First-principles data

PBEsol on HSE06 geometries predicts that a nearest-neighbor V_C–As_C pair in C (Fd-3m, #227) (charge +1, spin 1, about D3d symmetry, nucleus: As with 6 C at 2.02 Å, part of the defect, 2.02 Å from the atom with the most spin) has a quadrupole coupling constant e²qQ/h of ⁷⁵As of 59.0 MHz and a ∫(ρ↑ − ρ↓) dV over the atom's Voronoi cell of 0.025 electrons.

r²SCAN on HSE06 geometries gives N_i in AsGa (charge 0, spin 1/2, about C2v symmetry, nucleus: As with 1 N at 1.78 Å and 2 Ga at 2.41 Å, with the most spin) a quadrupole coupling constant e²qQ/h of ⁷⁵As of -91.6 MHz and a ∫(ρ↑ − ρ↓) dV over the atom's Voronoi cell of 0.642 electrons.

r²SCAN on HSE06 geometries gives As on Si's site next to Ge on Si's site in α-quartz SiO2 (P3221) (charge 0, spin 1/2, about C1 symmetry, nucleus: As with 4 O at 1.73 to 1.86 Å, part of the defect and with the most spin) (remark: this charge is never the stable one) a quadrupole coupling constant e²qQ/h of ⁷⁵As of -95.7 MHz and a ∫(ρ↑ − ρ↓) dV over the atom's Voronoi cell of 0.356 electrons.

PBEsol on HSE06 geometries gives As on N's site in β-Si3N4 (P63/m) (charge -3, spin 1/2, on the N site with 3 Si at a mean 1.74 Å, about C1 symmetry, nucleus: As with 2 Si at 2.28 to 2.33 Å, part of the defect and with the most spin) (remark: this charge is never the stable one) a quadrupole coupling constant e²qQ/h of ⁷⁵As of -86.0 MHz and a ∫(ρ↑ − ρ↓) dV over the atom's Voronoi cell of 0.221 electrons.

r²SCAN on HSE06 geometries predicts that a nearest-neighbor V_Si–As_Si pair in 4H-CSi (4H polytype, charge -1, spin 1, on the quasi-cubic site of Si and the quasi-cubic site of Si, about C1 symmetry, nucleus: As with 4 C at 1.82 to 1.95 Å, part of the defect, 4.88 Å from the atom with the most spin) has a quadrupole coupling constant e²qQ/h of ⁷⁵As of -78.6 MHz and a ∫(ρ↑ − ρ↓) dV over the atom's Voronoi cell of 0.002 electrons.

r²SCAN on HSE06 geometries predicts that a nearest-neighbor C_i–As_Si pair in Si (charge 0, spin 1/2, about Cs symmetry, nucleus: As with 1 C at 1.90 Å and 2 Si at 2.34 Å, part of the defect, 1.9 Å from the atom with the most spin) (remark: sensitive to the k-mesh) has a quadrupole coupling constant e²qQ/h of ⁷⁵As of -98.2 MHz and a ∫(ρ↑ − ρ↓) dV over the atom's Voronoi cell of -0.009 electrons.

r²SCAN on HSE06 geometries gives As on Al's site in α-Al2O3 (R-3c) (charge -1, spin 1/2, about C3 symmetry, nucleus: As with 3 O at 1.98 Å, part of the defect and with the most spin) a quadrupole coupling constant e²qQ/h of ⁷⁵As of -376 MHz and a ∫(ρ↑ − ρ↓) dV over the atom's Voronoi cell of 0.640 electrons.

DFT-HSE06 predicts that As_N in GaN (charge +1, spin 1/2, about C1 symmetry, nucleus: As with 4 Ga at 2.28 to 2.36 Å, part of the defect and with the most spin) has a quadrupole coupling constant e²qQ/h of ⁷⁵As of 240 MHz, an asymmetry parameter of the electric-field-gradient (EFG) tensor of 0.04, a ∫(ρ↑ − ρ↓) dV over the atom's Voronoi cell of 0.397 electrons, a Ns↑ − Ns↓ in the atom's PAW sphere of 0.003 electrons, an atomic p spin population ρp (PAW sphere) of 0.247 electrons and a Nd↑ − Nd↓ in the atom's PAW sphere of 0.002 electrons.